When an O atom (bonded to H and C, and to W of the surface; donating an H bond to O) of intact adsorbed acetylacetone (enol) on bare W(110) (coverage 0.88 per nm²) is calculated with r2SCAN ΔSCF on r2SCAN+rVV10 geometries (remark: not checked against measurements), the core-level O 1s binding-energy shift (relative to O bonded to H and C in gaseous Hacac, after adding the adsorbate-free surface's work function) is -0.96 eV, the initial-state part of the O 1s shift (relative to O bonded to H and C in gaseous Hacac, after adding the adsorbate-free surface's work function) is 1.85 eV and the final-state (screening) part of the O 1s shift (relative to O bonded to H and C in gaseous Hacac, after adding the adsorbate-free surface's work function) is -2.81 eV.
When cerium on the silicon site (Ce_{Si}) in β-silicon nitride is calculated with G₀W₀@r2SCAN + r2SCAN relaxation energies (remark: less sure for a partly filled d or f shell; the host's gap may be too narrow; not converged with the cell's size; not checked against measurements), the acceptor ionization energy (0/1−) is 3.35 eV.
When an O atom (bonded to 1 In, 1 Ga and 1 Zn; 2.11 Å from the defect) at an O vacancy (charge +2; the missing O was bonded to 2 In, 1 Ga and 1 Zn; nearest metals Zn at 1.9 Å, Ga at 2.0 Å, In at 2.3 Å, In at 3.1 Å and In at 3.6 Å) in amorphous InGaZnO4 of low density (5.24 g/cm³) is calculated with LAK on r2SCAN geometries (remark: such values missed their lab check; a learned potential made the glass; includes a lasting rearrangement of the glass), the ¹⁷O quadrupolar coupling constant C_Q is 4.28 MHz.
When gaseous TiCl2Br2 (name: dibromodichlorotitanium) is calculated with PBE0-D3(BJ)//ωB97X-D3(BJ), the first vertical ionization energy is 10.61 eV.
We ran rev-vdW-DF2 on Zr(N(CH3)2)3 adsorbed on Si-terminated ZrSi2(021) (axes c < a < b) and found that its net QTAIM charge on the adsorbate is -0.22 e, its ΔΦ upon adsorption (1 adsorbate per 1.53 nm²) is -1.12 eV and its highest adsorbate normal-mode frequency (harmonic approximation) is 3013 cm⁻¹.
We ran r2SCAN on r2SCAN+rVV10 geometries on a free-standing (101)-cut membrane of rutile-structured TiO2 (P42/mnm) comprising 6 cationic layers (pristine surface) (remark: not checked against measurements) and found that its γ_surf (mean of both faces) is 1.24 J m⁻² and its absolute difference in E_vac between the top and bottom surfaces is 0.01 eV.
When the reaction H(surface) + HI(g) → I(surface) + H2(g) on Si(111), with one H on each top Si atom, after replacing 7.8 H per nm² by I (1.15 nm² cell) is calculated with r2SCAN+rVV10 (remark: this method missed its lab check on metals), the mean ΔE_rxn from zero up to this coverage is -0.68 eV and the ΔE_r averaged over the coverage interval starting at 5.2 nm⁻² and ending at this coverage is -0.34 eV.
We ran r2SCAN ΔSCF on a Hf atom (bonded to 6 O at 2.03 to 2.38 Å and 1 Cl at 2.64 Å; bonded to the added Cl; 3.5 Å into the amorphous HfO2 from the electrode's outer plane) at interstitial Cl (2.3 Å into the amorphous HfO2 from the electrode's outer plane) in a stack of amorphous HfO2 between TiN(001) electrodes with 5.2 more O per nm² (remark: atoms' shifts narrowly missed their lab check; one small model of the interface; the stack has a lower, rebuilt form; includes a wider rearrangement of the stack; the oxide's binding energies are probably too high) and found that its Hf 4f chemical shift with respect to HfF4 vapour (solid's binding energy from the Fermi level, vapour's from the vacuum level) is -8.54 eV.
When ferroelectric Pca21-phase ZrO2 with uncompensated V_O (3.12% of O sites) (film orientation: (001), biaxial strain: +2%, cell: Zr32O62, single domain, long axis: 1, polarization direction (fluorite reference): 3) is calculated with GGA-PBEsol (remark: not checked against measurements), the piezoelectric modulus d33,f of a laterally clamped film along the surface normal is -8.66 pm/V.
We ran optB88-vdW//rev-vdW-DF2 on the reaction Ru(CH3C(O)CC(CH3)O)(acac)2* → Ru(acac)2* + CH3C(O)CC(CH3)O* on Al-terminated RuAl(100) (acac: acetylacetonate) (remark: the same calculation in rev-vdW-DF2 missed its lab check; close to its periodic image, so may depend on the cell's size) and found that its forward barrier E_a,fwd, referenced to the adsorbed reactant is 0.95 eV.
When Ru(10-11) slab carrying adsorbed Ru(cyclo[CH2CHCHCHCHCH]) is calculated with optB88-vdW//rev-vdW-DF2 (remark: the same calculation in rev-vdW-DF2 missed its lab check), the formation energy, ΔE_form, using solid Ru, CH4 gas and H2 gas as references is 4.89 eV.
We ran r2SCAN+rVV10//rev-vdW-DF2 on C2H4 on Al-terminated Al3Ti(110) (remark: the same calculation in rev-vdW-DF2 missed its lab check) and found that its adsorption energy ΔE_ads (exothermic negative) is -0.52 eV and its formation energy relative to CH4(g) and H2(g) is 2.10 eV.
When the gas-phase reaction Y(nPr)Cl2 → YCl2 + nPr is calculated with PBE0-D3(BJ), the Y-C bond length to the leaving ligand in the reactant is 2.287 Å, the total Wiberg-Mayer bond order to the dissociating ligand is 0.78, the relaxed stretching force constant of the bond being broken is 168 N/m, the QTAIM charge of the leaving ligand in the reactant is -0.57 e and the D_e (frozen fragment geometries) is 314 kJ mol⁻¹.
We ran r2SCAN+rVV10//rev-vdW-DF2 on CHC on Al3Sc(111) with mixed Al/Sc termination (1.16 nm² surface supercell) (remark: not checked against measurements; the surface itself rearranges) and found that its E_form per adsorbate (mean, 6.9 nm⁻², reference states CH4(g), H2(g)) is 3.34 eV.
When orthorhombic Pca2_1 ZrO2:La (6.25% of cation sites) with compensating vacancies on 1.56% and additional uncompensated vacancies on 3.12% of the O sites (fully relaxed Zr30La2O61 supercell, one special quasi-random structure) is calculated with HSE06 (remark: not checked against measurements), the mean static dielectric constant at fixed strain is 26.2, the mean high-frequency relative permittivity is 5.17, the long-axis (a) static dielectric constant, strain-clamped is 21.7, the ε_b at fixed strain (static) is 27.1 and the low-frequency dielectric constant along [001], the polar axis, at constant strain is 29.7.
When a slab model of the tetragonal HfO2 (101) surface (P42/nmc, free-standing, 6 cation layers) (indexed using lattice constants 3.6 × 3.6 × 5.2 Å, uncoated, 1 V_O and 2 Hf-site Dy per lateral cell of 45 Å², dopants confined to the second cation plane from the top) is calculated with LDA on r2SCAN+rVV10 geometries (remark: not checked against measurements; the doped film is only metastable), the solution energy (taking up bixbyite Dy2O3 and giving off monoclinic HfO2) is -0.732 eV per Dy and the doping-induced change in the vacuum level difference (dopant-side surface minus opposite surface) is -1.03 eV.